DFT results

Compound, Space group, Theory, Result, observed
RbMnO2, "Pnma, orthorhombic", r2SCAN, maximum local moment m_max 3.21 μB; μ_0M_s 0.67 T; abs(P(E_F)) 100 %, -
ZrNbSi, "I4/mmm, tetragonal", PBE, calculated energy gap 0.00 eV, -
Co2(PO4)F, "I41/amd, tetragonal", r²SCAN+rVV10, formation energy per atom -1.99 eV per atom, -
YTh2HO5, "P3m1, trigonal", HSE06, calculated energy gap 5.35 eV, -
Gd3O2Cl5, "P21/m, monoclinic", r²SCAN+rVV10, volume per atom 19.8 Å^3/atom, -
Pb3O4, C2/m, r²SCAN+rVV10, net spin moment 0.00 μ_B/atom, -
cadmium silicon diphosphide, "I-42d, tetragonal", r²SCANh, formation energy per atom -0.30 eV per atom, formation enthalpy -108.8 kJ/mol
CoHfF6, "P-1, triclinic", r²SCAN+U, B_0 87 GPa, -